Crystal & Space group & System & Method & Remark & CBM depth below vacuum [eV] \\
\hline
(010) NaNiO$_{2}$ surface & P2$_{1}$/c & thickness t = 13.5 Å & DFT-PBEsol & - & 3.7 \\
Ge$_{2}$Bi$_{2}$Se$_{5}$ & P$\bar{3}$m1 & 2D form, N = 2 layers & DFT (LDA) & - & 5.1 \\
Rb2NaMnH6 & P-3m1 & (11-20) surface, 11.9 Å film & DFT-r2SCAN & - & 1.7 \\
(110) KAuC$_{2}$ surface & P4/mmm & thickness t = 6.0 Å & optB88-vdW & - & 2.9 \\
Th$_{2}$S$_{2}$SeH$_{2}$ & - & substitutional arsenic on the selenium site in a sheet, on 1 of 4 sublattice sites & rMS-RPBEl & - & 6.6 \\
BeGeN2 & Pna21 & (010) surface, 14.8 Å film & DFT (LDA) & - & 3.6 \\
Sr2MnO3Cl & P4/nmm & (100) surface, 5.8 Å film & DFT-HSE06 & - & 2.9 \\
(11$\bar{2}$0) RbBrF$_{2}$ surface & R$\bar{3}$m & thickness t = 4.6 Å & DFT-PBEsol & - & 3.1 \\
ordered Ba₀.₅Ca₀.₅CO₃ & P2₁/m, no. 11 & (0 1 0) face, film thickness 5.2 Å & DFT-r2SCAN & - & 1.7 \\
(110) SrScAgSSe$_{2}$ surface & Cmcm & thickness t = 11.5 Å & HISS & - & 2.9 \\
(010) InGa$_{4}$NAs$_{4}$ surface & Cm & thickness t = 3.9 Å & DFT-r2SCAN & - & 3.4 \\
InGaSb2 & I-42d & (110) surface, 6.7 Å film & MS-PBEl & - & 4.4 \\
(10$\bar{1}$0) LiRhS$_{2}$ surface & P$\bar{3}$m1 & thickness t = 6.2 Å & DFT-r2SCAN & - & 5.4 \\
(010) BaAgSbSe$_{3}$ surface & P2$_{1}$/m & thickness t = 6.3 Å & DFT-HSE06 & - & 3.5 \\
(100) Cu$_{2}$GeS$_{2}$Te surface & Imm2 & thickness t = 3.9 Å & DFT-r2SCAN & - & 4.2 \\
(110) Ra$_{2}$LaOsO$_{6}$ surface & Fm$\bar{3}$m & thickness t = 12.2 Å & HSEsol & not the ground state; doubtful: this k-mesh is coarse for a metal & 2.8 \\
CuIrS$_{2}$ & - & (11$\bar{2}$0) surface slab, roughly 14 angstroms thick, using the ordered phase's crystallographic axes & HSE12 & - & 4.5 \\
(010) LuBiO$_{4}$ surface & C2/c & thickness t = 10.9 Å & HSEsol+SOC & - & 5.8 \\
ordered Mg$_{0.5}$Hg$_{0.5}$S & - & (010) surface slab, roughly 9 angstroms thick, using the ordered phase's crystallographic axes & DFT-r2SCAN & - & 4.3 \\
ilmenite-type MgGeO3 & R-3 & (10-11) surface, 12.3 Å film & DFT-r2SCAN & - & 3.0 \\
Ag2CdGeSe3Te & Cm & (010) surface, 4.2 Å film & DFT (LDA) & - & 4.2 \\
HgSe & Pmn21 & (100) surface, 7.9 Å film & DFT (LDA) & doubtful: a label or description may not fit the structure that was computed & 4.9 \\
CdO & P63/mmc & (0001) surface, 7.1 Å film & HSE12 & doubtful: this k-mesh is coarse for a metal & 4.1 \\
(11$\bar{2}$0) ordered Mg$_{0.25}$Hg$_{0.75}$Te surface & R3m & thickness t = 4.6 Å & DFT-HSE06 & - & 3.4 \\